DFT results

Ba2F5 (space group Ibam) was studied in SOGGA, where its ΔHf equals -3.29 eV atom⁻¹.
Within PBEsol, NaRbZnS2 (space group P3m1) is found to have a ΔHf of -0.85 eV atom⁻¹.